First-principles data

ZnO:Mo (P63mc, [Mo] = 1.2×10²¹ cm⁻³, 2.78% of Zn sites), neutral dopants in a periodic supercell, lattice constants fixed at the undoped r2SCAN values, 3m site symmetry, without SOC by r²SCAN (remark: the same calculation in HSE06 missed its lab check) => free-carrier optical mass for light polarised along c (rigid-band host, equal electron concentration) 0.551 mₑ, optical effective mass perpendicular to the c axis (undoped host, rigid bands, same electron concentration) 0.573 mₑ
4H-SiC (P63mc) with Ga on 2.78% of the Si sites (1.3×10²¹ cm⁻³), periodic array of neutral dopants, site beside 4 C (hexagonal), at the undoped r2SCAN lattice, site symmetry 3m, no spin-orbit coupling by LAK on r2SCAN geometries (remark: the same calculation in HSE06 missed its lab check; another form is close in energy, and other methods may prefer it) => hole optical effective mass along c from the rigid bands of the pristine host at equal carrier density 0.969 mₑ, optical effective mass perpendicular to the c axis of the undoped host in the rigid-band approximation at the same hole concentration 1.11 mₑ
tantalum-doped 2H-WS$_{2}$ (P63/mmc) at a doping level of 3.7×10²⁰ atoms/cm³ (2% W-site substitution), ordered uncharged dopants in a bulk layered crystal, r2SCAN+rVV10-optimized lattice of the undoped material, spin-orbit effects ignored by r2SCAN on r2SCAN+rVV10 geometries (remark: the same calculation in HSE06 missed its lab check) => hole optical effective mass along c from the rigid bands of the pristine host at equal carrier density 0.788 mₑ, optical effective mass perpendicular to the c axis of the undoped host in the rigid-band approximation at the same hole concentration 0.679 mₑ
ZnO:Hf (P63mc, [Hf] = 1.2×10²¹ cm⁻³, 2.78% of Zn sites), neutral dopants in a periodic supercell, undoped r2SCAN lattice parameters, without SOC by TASK on r2SCAN geometries (remark: the same calculation in HSE06 missed its lab check) => free-carrier optical mass for light polarised along c (rigid-band host, equal electron concentration) 0.528 mₑ, optical effective mass perpendicular to the c axis (undoped host, rigid bands, same electron concentration) 0.550 mₑ
niobium-doped 2H-WSe$_{2}$ (P63/mmc) at a doping level of 6.7×10²⁰ atoms/cm³ (4.17% W-site substitution), ordered uncharged dopants in a bulk layered crystal, r2SCAN+rVV10-optimized lattice of the undoped material, spin-orbit effects ignored by LAK on r2SCAN+rVV10 geometries (remark: the same calculation in HSE06 missed its lab check) => hole optical effective mass along c from the rigid bands of the pristine host at equal carrier density 1.14 mₑ, optical effective mass perpendicular to the c axis of the undoped host in the rigid-band approximation at the same hole concentration 0.730 mₑ
W-doped SnO$_{2}$ (P42/mnm, 6.25% of Sn sites substituted, 1.7×10²¹ cm⁻³), neutral dopants in a periodic supercell, undoped r2SCAN lattice parameters, without SOC by r²SCAN (remark: the same calculation in HSE06 missed its lab check; dopant states pin the Fermi level, so the carrier count is an estimate) => free-carrier optical mass for light polarised along c (rigid-band host, equal electron concentration) 0.337 mₑ, optical effective mass perpendicular to the c axis (undoped host, rigid bands, same electron concentration) 0.410 mₑ
In-doped Si$_{3}$Ge (P-4m2, 1.5×10²¹ cm⁻³, 12.5% of Ge sites substituted), chemically ordered alloy, periodic neutral impurities, r2SCAN lattice of the undoped host, spin-orbit coupling neglected by HSE06 on r2SCAN geometries (remark: this method missed its lab check) => hole optical effective mass along c from the rigid bands of the pristine host at equal carrier density 0.374 mₑ, optical effective mass perpendicular to the c axis of the undoped host in the rigid-band approximation at the same hole concentration 0.375 mₑ
ZnO:La (P63mc, [La] = 2.6×10²¹ cm⁻³, 6.25% of Zn sites), neutral dopants in a periodic supercell, undoped r2SCAN lattice parameters, without SOC by LAK on r2SCAN geometries (remark: the same calculation in HSE06 missed its lab check) => free-carrier optical mass for light polarised along c (rigid-band host, equal electron concentration) 0.567 mₑ, optical effective mass perpendicular to the c axis (undoped host, rigid bands, same electron concentration) 0.586 mₑ
tantalum-doped 2H-MoS$_{2}$ (P63/mmc) at a doping level of 7.7×10²⁰ atoms/cm³ (4.17% Mo-site substitution), ordered uncharged dopants in a bulk layered crystal, r2SCAN+rVV10-optimized lattice of the undoped material, spin-orbit effects ignored by TASK on r2SCAN+rVV10 geometries (remark: the same calculation in HSE06 missed its lab check) => hole optical effective mass along c from the rigid bands of the pristine host at equal carrier density 1.02 mₑ, optical effective mass perpendicular to the c axis of the undoped host in the rigid-band approximation at the same hole concentration 0.748 mₑ
Si3Ge (P-4m2) with In on 6.25% of the Ge sites (7.5×10²⁰ cm⁻³), ordered alloy, periodic array of neutral dopants, at the undoped r2SCAN lattice, no spin-orbit coupling by HSE06 on r2SCAN geometries (remark: this method missed its lab check) => hole optical effective mass along c from the rigid bands of the pristine host at equal carrier density 0.347 mₑ, optical effective mass perpendicular to the c axis of the undoped host in the rigid-band approximation at the same hole concentration 0.349 mₑ
hexagonal GaN (P63mc) in which Be substitutes for 2.08% of the Ga (dopant concentration 9.2×10²⁰ cm⁻³), neutral dopants in a periodic supercell, undoped r2SCAN lattice parameters, without SOC by r²SCAN (remark: the same calculation in HSE06 missed its lab check) => hole optical effective mass along c from the rigid bands of the pristine host at equal carrier density 1.48 mₑ, optical effective mass perpendicular to the c axis of the undoped host in the rigid-band approximation at the same hole concentration 1.44 mₑ
ZnO:Nb (P63mc, [Nb] = 1.2×10²¹ cm⁻³, 2.78% of Zn sites), periodic array of neutral dopants, at the undoped r2SCAN lattice, site symmetry m, no spin-orbit coupling by HSE06 on r2SCAN geometries (remark: this method missed its lab check; another form is close in energy, and other methods may prefer it) => free-carrier optical mass for light polarised along c (rigid-band host, equal electron concentration) 0.435 mₑ, optical effective mass perpendicular to the c axis (undoped host, rigid bands, same electron concentration) 0.453 mₑ
Nb-doped SnO$_{2}$ (P42/mnm, 6.25% of Sn sites substituted, 1.7×10²¹ cm⁻³), neutral dopants in a periodic supercell, undoped r2SCAN lattice parameters, without SOC by r²SCAN (remark: the same calculation in HSE06 missed its lab check; dopant states pin the Fermi level, so the carrier count is an estimate) => free-carrier optical mass for light polarised along c (rigid-band host, equal electron concentration) 0.273 mₑ, optical effective mass perpendicular to the c axis (undoped host, rigid bands, same electron concentration) 0.331 mₑ
Si$_{3}$Ge in the P-4m2 structure with 0.694% substitution of Si by In (2.5×10²⁰ cm⁻³), ordered alloy, periodic array of neutral dopants, site beside 2 Si and 2 Ge, at the undoped r2SCAN lattice, site symmetry mm2, no spin-orbit coupling by r²SCAN (remark: the same calculation in HSE06 missed its lab check; another form is close in energy, and other methods may prefer it) => hole optical effective mass along c from the rigid bands of the pristine host at equal carrier density 0.314 mₑ, optical effective mass perpendicular to the c axis of the undoped host in the rigid-band approximation at the same hole concentration 0.319 mₑ
2H-MoTe2 (P63/mmc) with Nb on 3.12% of the Mo sites (4.1×10²⁰ cm⁻³), bulk layered crystal, periodic array of neutral dopants, at the undoped r2SCAN+rVV10 lattice, no spin-orbit coupling by TASK on r2SCAN+rVV10 geometries (remark: the same calculation in HSE06 missed its lab check) => hole optical effective mass along c from the rigid bands of the pristine host at equal carrier density 1.79 mₑ, optical effective mass perpendicular to the c axis of the undoped host in the rigid-band approximation at the same hole concentration 0.926 mₑ
hexagonal ZnO (P63mc) in which F substitutes for 1.39% of the O (dopant concentration 5.9×10²⁰ cm⁻³), neutral dopants in a periodic supercell, undoped r2SCAN lattice parameters, without SOC by r²SCAN (remark: the same calculation in HSE06 missed its lab check) => free-carrier optical mass for light polarised along c (rigid-band host, equal electron concentration) 0.385 mₑ, optical effective mass perpendicular to the c axis (undoped host, rigid bands, same electron concentration) 0.401 mₑ
Al-substituted 4H-SiC (P63mc, 2.08% of Si atoms replaced, dopant density 1.0×10²¹ cm⁻³), periodically repeated neutral dopants, h site coordinated by 4 C, r2SCAN lattice constants of the pristine host, site symmetry 3m, no SOC by HSE06 on r2SCAN geometries (remark: this method missed its lab check; another form is close in energy, and other methods may prefer it) => hole optical effective mass along c from the rigid bands of the pristine host at equal carrier density 0.959 mₑ, optical effective mass perpendicular to the c axis of the undoped host in the rigid-band approximation at the same hole concentration 1.08 mₑ
Si3Ge (P-4m2) with In on 4.17% of the Si sites (1.5×10²¹ cm⁻³), ordered alloy, periodic array of neutral dopants, site beside 2 Si and 2 Ge, at the undoped r2SCAN lattice, site symmetry mm2, no spin-orbit coupling by TASK on r2SCAN geometries (remark: the same calculation in HSE06 missed its lab check; another form is close in energy, and other methods may prefer it) => hole optical effective mass along c from the rigid bands of the pristine host at equal carrier density 0.344 mₑ, optical effective mass perpendicular to the c axis of the undoped host in the rigid-band approximation at the same hole concentration 0.343 mₑ
4H-SiC (P63mc) doped with 7.6×10²⁰ cm⁻³ Ga (1.56% of the Si sublattice), periodically repeated neutral dopants, h site coordinated by 4 C, r2SCAN lattice constants of the pristine host, site symmetry 3m, no SOC by r²SCAN (remark: the same calculation in HSE06 missed its lab check; another form is close in energy, and other methods may prefer it) => hole optical effective mass along c from the rigid bands of the pristine host at equal carrier density 1.07 mₑ, optical effective mass perpendicular to the c axis of the undoped host in the rigid-band approximation at the same hole concentration 1.12 mₑ
rhombohedral (R3m) InGaZnO$_{4}$ in which 6.25% of the Ga is replaced by Sn ([Sn] = 7.7×10²⁰ cm⁻³), crystal with separate Ga and Zn layers, neutral dopants in a periodic supercell, undoped r2SCAN lattice parameters, without SOC by TASK on r2SCAN geometries (remark: the same calculation in HSE06 missed its lab check) => free-carrier optical mass for light polarised along c (rigid-band host, equal electron concentration) 0.414 mₑ, optical effective mass perpendicular to the c axis (undoped host, rigid bands, same electron concentration) 0.396 mₑ
2H-WSe2 (P63/mmc) with Nb on 2% of the W sites (3.2×10²⁰ cm⁻³), bulk layered crystal, periodic array of neutral dopants, at the undoped r2SCAN+rVV10 lattice, no spin-orbit coupling by TASK on r2SCAN+rVV10 geometries (remark: the same calculation in HSE06 missed its lab check) => hole optical effective mass along c from the rigid bands of the pristine host at equal carrier density 0.917 mₑ, optical effective mass perpendicular to the c axis of the undoped host in the rigid-band approximation at the same hole concentration 0.777 mₑ
ZnO (P63mc) with Ti on 2.08% of the Zn sites (8.8×10²⁰ cm⁻³), periodic array of neutral dopants, at the undoped r2SCAN lattice, no spin-orbit coupling by LAK on r2SCAN geometries (remark: the same calculation in HSE06 missed its lab check) => free-carrier optical mass for light polarised along c (rigid-band host, equal electron concentration) 0.508 mₑ, optical effective mass perpendicular to the c axis (undoped host, rigid bands, same electron concentration) 0.526 mₑ
2H-WSe2 (P63/mmc) with P on 6.25% of the Se sites (2.0×10²¹ cm⁻³), bulk layered crystal, periodic array of neutral dopants, at the undoped r2SCAN+rVV10 lattice, no spin-orbit coupling by LAK on r2SCAN+rVV10 geometries (remark: the same calculation in HSE06 missed its lab check) => hole optical effective mass along c from the rigid bands of the pristine host at equal carrier density 1.44 mₑ, optical effective mass perpendicular to the c axis of the undoped host in the rigid-band approximation at the same hole concentration 0.738 mₑ
hexagonal WS$_{2}$ (2H, P63/mmc) with 6.25% Cl occupancy of the S site (2.3×10²¹ Cl atoms/cm³), ordered uncharged dopants in a bulk layered crystal, r2SCAN+rVV10-optimized lattice of the undoped material, spin-orbit effects ignored by LAK on r2SCAN+rVV10 geometries (remark: the same calculation in HSE06 missed its lab check; dopant states pin the Fermi level, so the carrier count is an estimate) => free-carrier optical mass for light polarised along c (rigid-band host, equal electron concentration) 0.732 mₑ, optical effective mass perpendicular to the c axis (undoped host, rigid bands, same electron concentration) 0.593 mₑ
ZnO:Hf (P63mc, [Hf] = 2.6×10²¹ cm⁻³, 6.25% of Zn sites), neutral dopants in a periodic supercell, undoped r2SCAN lattice parameters, without SOC by TASK on r2SCAN geometries (remark: the same calculation in HSE06 missed its lab check) => free-carrier optical mass for light polarised along c (rigid-band host, equal electron concentration) 0.639 mₑ, optical effective mass perpendicular to the c axis (undoped host, rigid bands, same electron concentration) 0.683 mₑ
rhombohedral (R3m) InGaZnO$_{4}$ in which 6.25% of the Zn is replaced by Ge ([Ge] = 7.7×10²⁰ cm⁻³), crystal with separate Ga and Zn layers, neutral dopants in a periodic supercell, undoped r2SCAN lattice parameters, without SOC by r²SCAN (remark: the same calculation in HSE06 missed its lab check) => free-carrier optical mass for light polarised along c (rigid-band host, equal electron concentration) 0.606 mₑ, optical effective mass perpendicular to the c axis (undoped host, rigid bands, same electron concentration) 0.458 mₑ
Si$_{3}$Ge in the P-4m2 structure with 2.08% substitution of Si by Te (7.5×10²⁰ cm⁻³), ordered alloy, periodic array of neutral dopants, site beside 2 Si and 2 Ge, at the undoped r2SCAN lattice, site symmetry mm2, no spin-orbit coupling by LAK on r2SCAN geometries (remark: the same calculation in HSE06 missed its lab check; another form is close in energy, and other methods may prefer it) => free-carrier optical mass for light polarised along c (rigid-band host, equal electron concentration) 0.508 mₑ, optical effective mass perpendicular to the c axis (undoped host, rigid bands, same electron concentration) 0.457 mₑ
Ta-doped SnO$_{2}$ (P42/mnm, 4.17% of Sn sites substituted, 1.1×10²¹ cm⁻³), neutral dopants in a periodic supercell, undoped r2SCAN lattice parameters, without SOC by LAK on r2SCAN geometries (remark: the same calculation in HSE06 missed its lab check) => free-carrier optical mass for light polarised along c (rigid-band host, equal electron concentration) 0.358 mₑ, optical effective mass perpendicular to the c axis (undoped host, rigid bands, same electron concentration) 0.439 mₑ
Al-substituted 4H-SiC (P63mc, 2.78% of Si atoms replaced, dopant density 1.3×10²¹ cm⁻³), periodically repeated neutral dopants, h site coordinated by 4 C, r2SCAN lattice constants of the pristine host, site symmetry 3m, no SOC by LAK on r2SCAN geometries (remark: the same calculation in HSE06 missed its lab check; another form is close in energy, and other methods may prefer it) => hole optical effective mass along c from the rigid bands of the pristine host at equal carrier density 0.969 mₑ, optical effective mass perpendicular to the c axis of the undoped host in the rigid-band approximation at the same hole concentration 1.11 mₑ
hexagonal MoS$_{2}$ (2H, P63/mmc) with 12.5% Re occupancy of the Mo site (2.3×10²¹ Re atoms/cm³), ordered uncharged dopants in a bulk layered crystal, r2SCAN+rVV10-optimized lattice of the undoped material, spin-orbit effects ignored by TASK on r2SCAN+rVV10 geometries (remark: the same calculation in HSE06 missed its lab check) => free-carrier optical mass for light polarised along c (rigid-band host, equal electron concentration) 1.93 mₑ, optical effective mass perpendicular to the c axis (undoped host, rigid bands, same electron concentration) 0.685 mₑ
GaN (P63mc) with O on 2.78% of the N sites (1.2×10²¹ cm⁻³), periodic array of neutral dopants, at the undoped r2SCAN lattice, no spin-orbit coupling by HSE06 on r2SCAN geometries (remark: this method missed its lab check) => free-carrier optical mass for light polarised along c (rigid-band host, equal electron concentration) 0.413 mₑ, optical effective mass perpendicular to the c axis (undoped host, rigid bands, same electron concentration) 0.465 mₑ
P-substituted 4H-SiC (P63mc, 6.25% of Si atoms replaced, dopant density 3.0×10²¹ cm⁻³), periodic supercell, dopant charge state q = 0, k site next to 4 C, undoped r2SCAN cell parameters, site point group 3m, SOC not included by r²SCAN (remark: the same calculation in HSE06 missed its lab check; another form is close in energy, and other methods may prefer it) => free-carrier optical mass for light polarised along c (rigid-band host, equal electron concentration) 1.37 mₑ, optical effective mass perpendicular to the c axis (undoped host, rigid bands, same electron concentration) 0.388 mₑ